DFT results

Formula & Space group & System & Theory & Remark & Result \\
\hline
(100)-oriented InAl$_{2}$As$_{2}$Sb surface & I$\bar{4}$m2, No. 119 & 6.3 Å thick & r2SCAN+D4+SOC & - & surface energy 0.81 J/m^2 \\
Rb4IrO4 & C2/m & neutral O vacancy, 36-atom cell & hybrid DFT (HSE06) & doubtful & calculated widest DOS gap near the Fermi level E$_{F}$ 0.842 eV \\